monoclinic MgHf2N3 (131) (C2/m); r2SCAN meta-GGA; workfunction 2.0 eV